Computed values

[r2SCAN+rVV10, averaged at 300 K] CsI2Br (No. 62): average effective mass of holes = 4.78 m₀
[r2SCAN, averaged at 300 K] NaMn2SbS (No. 99): average effective mass of holes = 0.48 m₀
[r2SCAN, averaged at 300 K] rosiaite-type SrSb2O6: average effective mass of holes = 5.28 m₀
[r2SCAN, averaged at 300 K] Ga2GeO5 (No. 2): average effective mass of holes = 2.96 m₀